Simulation summary

We ran r²SCAN+rVV10 on Sn:HfO2, monoclinic P21/c, with Sn on 6.25% of cation sites and uncompensated V_O on 1.56% of O sites (fully relaxed, single Hf30Sn2O63 SQS) and found that its lattice parameter β of the monoclinic cell is 98.8 deg and its unit-cell volume per cation site is 34.23 Å^3.

When Sc-substituted GaN in the layered hexagonal phase, kept flat, with Sc at 33.3% cation-site occupancy (+3% biaxial strain relative to the wurtzite phase's (0001) plane, one Ga32Sc16N48 SQS cell) is calculated with DFT (r2SCAN) (remark: not checked against measurements), the lattice parameter a is 3.404 Å and the c-axis length is 4.654 Å.

When a B–F defect pair (B_Si–F_i) in quartz (silicon dioxide) (#154) (charge -1, C1 symmetry, local vibrational mode: the 2nd highest of 4) is calculated with RPBE at r²SCAN's lattice (remark: its lab check passed, but had no case like this), the harmonic frequency is 1305 cm⁻¹.

We ran CCSD(T)//ωB97X-D3(BJ) on the gas-phase electron-impact dissociative ionization CaS + e⁻ → S⁺ + Ca + 2e⁻ (remark: not checked against measurements) and found that its thermochemical threshold E_th(0 K) is 13.42 eV.